Simulation summary

crystal; symmetry; functional; remark; result
Ru3Mo3Ni2; P4mm, No. 99; hybrid DFT (HSE06); -; "density of states within about 0.2 eV of the Fermi energy 0.445 states/eV per atom; shear modulus (VRH average) 137.3 GPa; VRH-averaged elastic modulus E 353.4 GPa; C11 398.1 GPa; C12 223.3 GPa; C13 206.6 GPa"
PbScAuSe3; P21/m, No. 11; PET-OMAD-S (machine-learned potential); doubtful: it relaxed to a cell whose proportions differ from the given one's by over 8%; "shear modulus (VRH average) 20.25 GPa; VRH-averaged elastic modulus E 52.26 GPa; ν_H 0.290; longitudinal acoustic velocity (polycrystalline average) 2.905 km/s; transverse sound velocity v_t of the polycrystalline aggregate 1.580 km/s; Debye characteristic temperature from elastic data 183.4 K"
ordered InP0.2Sb0.8; R3m, No. 160; PET-OMat-S (machine-learned potential); -; atomic volume 34.5 Å3/atom
Ag3Cd2BiO6; C2/m, No. 12; r2SCAN-L; -; density of states within about 0.4 eV of the Fermi energy 0.225 states/eV per atom
Ag4Hf2Se5S; Pm, No. 6; PET-OMat-S (machine-learned potential); without LO-TO splitting; highest Γ-point phonon frequency 274 cm-1
BaLuP2O8; P-3m1, No. 164; TM; -; density of states within about 0.4 eV of the Fermi energy 0.784 states/eV per atom
TaW3Ni2; Cmmm, No. 65; MACE-MPA-0 (machine-learned potential); -; formation energy per atom 0.02 eV/atom
InGaTa2O8; Cm, No. 8; DFT (r2SCAN); -; calculated E_g (direct) 4.947 eV